Relaxed structures from a DFT study of these cases:
- Ni (Fm-3m)
- pseudomorphic Ni on bare cubic TaN(100)

They can include metastable forms and reference structures, such as a clean host or a free molecule. Learned potentials proposed many of the starting structures, and made any amorphous part.

Whole layers (N3NiTa3, net moment 0.7 μB), relaxed in r2SCAN+rVV10 with the first 2 atoms held:
7
Lattice="3.1022 0 0 0 3.1022 0 0 0 26.5" pbc="T T F"
Ta 0 0 2
N 1.551 1.551 2
Ta 1.95 1.95 4.129
N 0.407 0.407 4.503
N 1.94 1.94 6.367
Ta 0.379 0.379 6.714
Ni 1.94 1.94 8.288

Whole layers (N3NiTa3, net moment 0.8 μB), relaxed in r2SCAN+rVV10 with the first 2 atoms held:
7
Lattice="3.1022 0 0 0 3.1022 0 0 0 26.5" pbc="T T F"
Ta 0 0 2
N 1.551 1.551 2
Ta 1.149 1.149 4.131
N 2.692 2.692 4.509
N 1.159 1.159 6.371
Ta 2.72 2.72 6.718
Ni 1.159 1.159 8.292

Whole layers (N3NiTa3, net moment 0.8 μB), relaxed in r2SCAN+rVV10 with the first 2 atoms held:
7
Lattice="3.1022 0 0 0 3.1022 0 0 0 26.5" pbc="T T F"
Ta 0 0 2
N 1.551 1.551 2
Ta 1.15 1.952 4.13
N 2.694 0.409 4.506
N 1.161 1.943 6.369
Ta 2.723 0.381 6.716
Ni 1.162 1.941 8.29

Whole layers (N3NiTa3, net moment 0.5 μB), relaxed in RPBE with the first 2 atoms held:
7
Lattice="3.1022 0 0 0 3.1022 0 0 0 26.5" pbc="T T F"
Ta 0 0 2
N 1.551 1.551 2
Ta 1.183 1.183 4.255
N 2.721 2.721 4.744
N 1.175 1.175 6.584
Ta 2.737 2.737 6.953
Ni 1.187 1.187 8.576

Whole layers (N3NiTa3, net moment 0.1 μB), relaxed in r2SCAN+rVV10 with the first 2 atoms held:
7
Lattice="3.1022 0 0 0 3.1022 0 0 0 26.5" pbc="T T F"
Ta 0 0 2
N 1.551 1.551 2
Ta 1.545 1.545 4.112
N 3.095 3.095 4.31
N 1.544 1.544 6.309
Ta 3.095 3.095 6.703
Ni 1.544 1.544 8.239

Whole layers (N3NiTa3, net moment 0.8 μB), relaxed in r2SCAN+rVV10 with the first 2 atoms held:
7
Lattice="3.1022 0 0 0 3.1022 0 0 0 26.5" pbc="T T F"
Ta 0 0 2
N 1.551 1.551 2
Ta 1.952 1.952 4.13
N 0.408 0.408 4.506
N 1.942 1.942 6.37
Ta 0.38 0.38 6.716
Ni 1.94 1.94 8.291

Whole layers (N3NiTa3), relaxed in PBEsol with the first 2 atoms held:
7
Lattice="3.1022 0 0 0 3.1022 0 0 0 26.5" pbc="T T F"
Ta 0 0 2
N 1.551 1.551 2
Ta 1.552 1.552 4.109
N 0.001 0.001 4.267
N 1.553 1.553 6.297
Ta 0.001 0.001 6.607
Ni 1.552 1.552 8.175

Whole layers (N3NiTa3), relaxed in rev-vdW-DF2 with the first 2 atoms held:
7
Lattice="3.1022 0 0 0 3.1022 0 0 0 26.5" pbc="T T F"
Ta 0 0 2
N 1.551 1.551 2
Ta 1.548 1.548 4.13
N 3.099 3.099 4.315
N 1.547 1.547 6.339
Ta 3.098 3.098 6.713
Ni 1.547 1.547 8.287

Whole layers (N3NiTa3), relaxed in RPBE with the first 2 atoms held:
7
Lattice="3.1022 0 0 0 3.1022 0 0 0 26.5" pbc="T T F"
Ta 0 0 2
N 1.551 1.551 2
Ta 1.551 1.551 4.148
N 0 0 4.335
N 1.552 1.552 6.4
Ta 0 0 6.839
Ni 1.553 1.553 8.435

Whole layers (N3NiTa3, net moment 0.5 μB), relaxed in RPBE with the first 2 atoms held:
7
Lattice="3.1022 0 0 0 3.1022 0 0 0 26.5" pbc="T T F"
Ta 0 0 2
N 1.551 1.551 2
Ta 1.92 1.92 4.255
N 0.381 0.381 4.744
N 1.928 1.928 6.585
Ta 0.366 0.366 6.954
Ni 1.915 1.915 8.576

Whole layers (N3Ni2Ta3, net moment 1.2 μB), relaxed in r2SCAN+rVV10 with the first 2 atoms held:
8
Lattice="3.1022 0 0 0 3.1022 0 0 0 26.5" pbc="T T F"
Ta 0 0 2
N 1.551 1.551 2
Ta 1.138 1.138 4.157
N 2.679 2.679 4.564
N 1.145 1.145 6.399
Ta 2.708 2.708 6.765
Ni 1.093 1.093 8.385
Ni 2.664 2.664 9.38

Whole layers (N3Ni2Ta3, net moment 0.3 μB), relaxed in PBEsol with the first 2 atoms held:
8
Lattice="3.1022 0 0 0 3.1022 0 0 0 26.5" pbc="T T F"
Ta 0 0 2
N 1.551 1.551 2
Ta 1.552 1.552 4.117
N 0.001 0.001 4.23
N 1.55 1.55 6.269
Ta 3.102 3.102 6.693
Ni 1.55 1.55 8.205
Ni 3.101 3.101 9.178

Whole layers (N3Ni2Ta3, net moment 0.2 μB), relaxed in rev-vdW-DF2 with the first 2 atoms held:
8
Lattice="3.1022 0 0 0 3.1022 0 0 0 26.5" pbc="T T F"
Ta 0 0 2
N 1.551 1.551 2
Ta 1.551 1.551 4.137
N 0 0 4.269
N 1.551 1.551 6.31
Ta 0 0 6.786
Ni 1.553 1.553 8.298
Ni 0.001 0.001 9.305

Whole layers (N3Ni2Ta3, net moment 0.7 μB), relaxed in rev-vdW-DF2 with the first 2 atoms held:
8
Lattice="3.1022 0 0 0 3.1022 0 0 0 26.5" pbc="T T F"
Ta 0 0 2
N 1.551 1.551 2
Ta 1.942 1.942 4.21
N 0.402 0.402 4.665
N 1.943 1.943 6.478
Ta 0.383 0.383 6.858
Ni 1.944 1.944 8.458
Ni 0.393 0.393 9.5

Whole layers (N3Ni2Ta3, net moment 0.3 μB), relaxed in RPBE with the first 2 atoms held:
8
Lattice="3.1022 0 0 0 3.1022 0 0 0 26.5" pbc="T T F"
Ta 0 0 2
N 1.551 1.551 2
Ta 1.551 1.551 4.155
N 0 0 4.299
N 1.551 1.551 6.374
Ta 0 0 6.899
Ni 1.551 1.551 8.431
Ni 0 0 9.472

Whole layers (N3Ni2Ta3, net moment 0.9 μB), relaxed in RPBE with the first 2 atoms held:
8
Lattice="3.1022 0 0 0 3.1022 0 0 0 26.5" pbc="T T F"
Ta 0 0 2
N 1.551 1.551 2
Ta 1.902 1.902 4.282
N 0.354 0.354 4.845
N 1.901 1.901 6.655
Ta 0.344 0.344 7.023
Ni 1.9 1.9 8.673
Ni 0.349 0.349 9.778

Whole layers (N3Ni3Ta3, net moment 1.5 μB), relaxed in PBEsol with the first 2 atoms held:
9
Lattice="3.1022 0 0 0 3.1022 0 0 0 26.5" pbc="T T F"
Ta 0 0 2
N 1.551 1.551 2
Ta 1.551 1.551 4.104
N 0 0 4.259
N 1.551 1.551 6.288
Ta 0 0 6.593
Ni 1.551 1.551 8.176
Ni 0 0 9.355
Ni 1.551 1.551 10.43

Whole layers (N3Ni3Ta3, net moment 1.5 μB), relaxed in PBEsol with the first 2 atoms held:
9
Lattice="3.1022 0 0 0 3.1022 0 0 0 26.5" pbc="T T F"
Ta 0 0 2
N 1.551 1.551 2
Ta 1.899 1.899 4.103
N 0.352 0.352 4.43
N 1.886 1.886 6.323
Ta 0.328 0.328 6.644
Ni 1.893 1.893 8.223
Ni 0.34 0.34 9.433
Ni 1.891 1.891 10.479

Whole layers (N3Ni3Ta3, net moment 1.5 μB), relaxed in rev-vdW-DF2 with the first 2 atoms held:
9
Lattice="3.1022 0 0 0 3.1022 0 0 0 26.5" pbc="T T F"
Ta 0 0 2
N 1.551 1.551 2
Ta 1.551 1.551 4.122
N 0 0 4.315
N 1.551 1.551 6.34
Ta 0 0 6.679
Ni 1.551 1.551 8.267
Ni 0 0 9.462
Ni 1.551 1.551 10.562

Whole layers (N3Ni3Ta3, net moment 1.4 μB), relaxed in rev-vdW-DF2 with the first 2 atoms held:
9
Lattice="3.1022 0 0 0 3.1022 0 0 0 26.5" pbc="T T F"
Ta 0 0 2
N 1.551 1.551 2
Ta 1.92 1.92 4.219
N 0.373 0.373 4.72
N 1.915 1.915 6.53
Ta 0.359 0.359 6.872
Ni 1.918 1.918 8.474
Ni 0.365 0.365 9.72
Ni 1.916 1.916 10.767

Whole layers (N3Ni3Ta3, net moment 1.5 μB), relaxed in RPBE with the first 2 atoms held:
9
Lattice="3.1022 0 0 0 3.1022 0 0 0 26.5" pbc="T T F"
Ta 0 0 2
N 1.551 1.551 2
Ta 1.551 1.551 4.142
N 0 0 4.393
N 1.551 1.551 6.425
Ta 0 0 6.785
Ni 1.551 1.551 8.402
Ni 0 0 9.633
Ni 1.551 1.551 10.764

Whole layers (N3Ni3Ta3, net moment 1.5 μB), relaxed in RPBE with the first 2 atoms held:
9
Lattice="3.1022 0 0 0 3.1022 0 0 0 26.5" pbc="T T F"
Ta 0 0 2
N 1.551 1.551 2
Ta 1.893 1.893 4.268
N 0.342 0.342 4.832
N 1.889 1.889 6.664
Ta 0.334 0.334 7
Ni 1.888 1.888 8.642
Ni 0.336 0.336 9.924
Ni 1.888 1.888 11.001
